With DFT-r2SCAN, we obtain for Hf2Ni6Ga in P-3m1 a hyperbolic bandwidth of 0.00 eV and an absorptive part ε2 of the interband dielectric function averaged from 800 to 2500 nm of 43.
Calculations on Pt₂AsTe in P6̄m2, No. 187 with DFT-r2SCAN yield a hyperbolic bandwidth of 0.00 eV and an absorptive part ε2 of the interband dielectric function averaged from 800 to 2500 nm of 45.
With DFT-r2SCAN, we obtain for LaZr4S8 in R-3m a hyperbolic bandwidth of 0.91 eV and an absorptive part ε2 of the interband dielectric function averaged from 800 to 2500 nm of 3.6.
Calculations on Sc5CS5 in C2/m with DFT-r2SCAN yield a hyperbolic bandwidth of 0.00 eV and an absorptive part ε2 of the interband dielectric function averaged from 800 to 2500 nm of 1.7.
With DFT-r2SCAN, we obtain for intermetallic TaNb₂Mo in I4/mmm, No. 139 a hyperbolic bandwidth of 0.00 eV and an absorptive part ε2 of the interband dielectric function averaged from 800 to 2500 nm of 24.
With DFT-r2SCAN, we obtain for La₂Au₄GeBi in P3̄m1, No. 164 a hyperbolic bandwidth of 0.00 eV and an absorptive part ε2 of the interband dielectric function averaged from 800 to 2500 nm of 33.
With DFT-r2SCAN, we obtain for intermetallic LaIn₄ in Imma, No. 74 a hyperbolic bandwidth of 0.00 eV and an absorptive part ε2 of the interband dielectric function averaged from 800 to 2500 nm of 69.
With DFT-r2SCAN, we obtain for intermetallic La₈Cu₂Al in C2/m, No. 12 a hyperbolic bandwidth of 0.00 eV and an absorptive part ε2 of the interband dielectric function averaged from 800 to 2500 nm of 57.